Simulation summary

PET-MAD (a learned potential) predicts that oxygen on Na(110) has an Ead of O at 1/4 ML coverage of -4.13 eV, an oxygen adsorption energy for the coverage step from 1/4 to 1/2 ML of -4.22 eV, an adsorption energy E_ads of the O added between 1/2 and 1 ML of -4.28 eV and a surface-normal vibrational wavenumber of O at 1/4 ML of 257 cm^-1.
the mean of r²SCAN and BEEF-vdW predicts that oxygen adsorbed on +2%-strained Ni(111) with a subsurface Cu layer has an Ead of O at 1/4 ML coverage of -2.70 eV, an oxygen adsorption energy for the coverage step from 1/4 to 1/2 ML of -1.66 eV, an adsorption energy E_ads of the O added between 1/2 and 1 ML of -0.089 eV, a Δφ(θ = 1/4 ML) of 0.77 eV, a surface-normal vibrational wavenumber of O at 1/4 ML of 497 cm^-1 and an energy of surface–subsurface layer interchange in the presence of chemisorbed O of 0.39 eV atom⁻¹.
the mean of r²SCAN and BEEF-vdW predicts that oxygen adsorbed on a single atomic layer of palladium on osmium (0001) subjected to -1.5% strain has an Ead of O at 1/4 ML coverage of -0.741 eV, an oxygen adsorption energy for the coverage step from 1/4 to 1/2 ML of -0.122 eV, an adsorption energy E_ads of the O added between 1/2 and 1 ML of 1.19 eV, a Δφ(θ = 1/4 ML) of 1.01 eV, a surface-normal vibrational wavenumber of O at 1/4 ML of 456 cm^-1 and an energy of surface–subsurface layer interchange in the presence of chemisorbed O of 0.058 eV atom⁻¹.
the mean of r²SCAN and BEEF-vdW predicts that oxygen adsorbed on +2%-strained Al(111) with a subsurface Mo layer has an Ead of O at 1/4 ML coverage of -4.24 eV, an oxygen adsorption energy for the coverage step from 1/4 to 1/2 ML of -4.55 eV, a Δφ(θ = 1/4 ML) of -0.066 eV, a surface-normal vibrational wavenumber of O at 1/4 ML of 366 cm^-1 and an energy of surface–subsurface layer interchange in the presence of chemisorbed O of 0.99 eV atom⁻¹.